First-principles data

Within Boltzmann equation in r2SCAN+rVV10, with Na's mass set to 39, NaAlSn4Ge (No. 1) (temperature: 300, mass of: Na, mass: 39.0) is found to have a κ_l,avg (300 K, BTE, r2SCAN, mass of one element modified) of 1.73 W/(m·K), a maximum directional κ_L at 300 K from the r2SCAN phonon Boltzmann transport equation with one element's mass modified of 1.90 W/(m·K), a κ_lat along the lowest-conductivity axis (T = 300 K, BTE, r²SCAN, mass of one atomic species changed) of 1.45 W/(m·K), a ratio of κ_ph along the most conductive direction to that along the least conductive at 300 K with one element assigned a different mass (Boltzmann transport, r²SCAN meta-GGA) of 1.31, an orientationally averaged lattice thermal conductivity κ_l at 300 K with monoisotopic elements and mass substitution on one species (Peierls–Boltzmann equation, r2SCAN) of 1.75 W/(m·K) and a r²SCAN BTE mode-averaged phonon linewidth normalized by frequency at 300 K with mass substitution on one element of 2.34 %.
Within DFT (r2SCAN), a (0001) slab of ScMg4Al3B16 (No. 191) is found to have a surface energy γ of 1.91 J m⁻².
Y7ZrW4N16 (No. 6) was studied in r2SCAN, at 300 K with vibrations, where its r2SCAN volume at 300 K including vibrational effects equals 15.23 Å³ per atom.
W3MoTe2Se6 (No. 160) (temperature: 600, bands: hse06, carriers: electrons, doping: 19) was studied in phonons at Γ and the response to a field (r2SCAN+rVV10), where its DC dielectric constant specified in the AMSET settings equals 13.1 and its effective polar optical phonon energy ħω_po equals 27 meV.
In the lab, Be2GeO4 (R-3) shows a density of 3.868 g/cm³. Within DFT (r2SCAN), Be2GeO4 (I-4) is found to have a ρ of 4.02 g cm⁻³, a signed distance to the hull of all other phases (positive above) of 87 meV atom⁻¹ and a crystal binding energy relative to isolated atoms of 5.64 eV per atom.
WO2 (No. 225) (temperature: 300, mass of: O, mass: 4.0) was studied in Boltzmann equation in r2SCAN+U, with O's mass set to 4 (remark: without scattering by spins), where its lattice thermal conductivity along the b axis at 300 K (BTE, r2SCAN+U) with the atomic mass of one element modified equals 102.53 W/(m·K) and its phonon thermal conductivity in the c direction at 300 K from the BTE with r2SCAN+U force constants and an artificial mass for one element equals 102.53 W/(m·K).
Within rev-vdW-DF2, Ge2As2Te5 (No. 164) is found to have a magnetic moment of 0.00 μ_B/atom.
VO (No. 59) (double counting: following, bands: r2scan, kelvin: 600, wavelength: 633) was studied in r2SCAN+DMFT at 600 K with no U on the anions, where its energy gap of the paramagnetic state in the DFT+DMFT calculation of optical properties equals 2.0 eV and its solar-weighted absorptance of the 200-nm-thick insulator film from dynamical mean-field theory equals 25 %.
CaMn2Al2 (I4/mmm) was studied in revTPSS, where its ρ equals 3.66 g cm⁻³ and its N(E_F) equals 0.63 per eV per atom.
Within r2SCAN+rVV10, BeGaAsTe (No. 33) (remark: without LO-TO splitting) is found to have a highest phonon wavenumber at q = 0 (without LO–TO splitting) of 550 cm⁻¹.
Fe2Al2SiTe2 (No. 11) was studied in r2SCAN+DMFT at 600 K with no U on the anions and a fixed double counting, where its daylight transmittance of a 10 nm film of the metal from dynamical mean-field theory equals 56 %, its PM-phase bandgap E_g in the DMFT calculation of optical spectra equals 0.0 eV, its ∫σ_DMFT(ω)dω/∫σ_band(ω)dω for ħω below 0.5 eV equals 69 %, its DMFT absorption coefficient at 5000 nm equals 17.2 per μm, its 5000 nm optical reflectivity within DMFT equals 70 % and its solar absorptance α_s of a planar surface (DMFT) equals 66 %.
Mg2IrSn (P42/mnm) was studied in r2SCAN+rVV10, where its bulk modulus B equals 88 GPa.
Ga2Ge2Se (No. 141) was studied in DFT (r2SCAN), where its bulk modulus B equals 61 GPa.
In2Ta4MoSe10 (P-3m1) was studied in rev-vdW-DF2, where its ρ equals 8.18 g cm⁻³, its signed distance to the hull of all other phases (positive above) equals 70 meV atom⁻¹ and its N(E_F) equals 0.76 per eV per atom.
Cu2InAlSeS3 (No. 1) was studied in DFT (r2SCAN), where its formation energy per atom equals -0.77 eV per atom.
Within DFT (r2SCAN), Hf2TiN (No. 71) is found to have a bulk modulus B of 166 GPa.